DFT results

We ran r2SCAN+D3(BJ) on a neutral Cs vacancy in CsCdCl2Br (P4/mmm) (supercell of 40 atoms) (remark: doubtful: the moment doesn't fit the electron count, so bands are partly filled on this k-mesh) and found that its net spin magnetization integrated over the cell is 0.895 μ_B and its highest spin moment of any atom is 0.050 μ_B.
We ran DFT (PBEsol) on a neutral Ga interstitial in InCrGaF6 (C2) (supercell of 27 atoms) and found that its net spin magnetization integrated over the cell is 11 μ_B and its highest spin moment of any atom is 3.159 μ_B.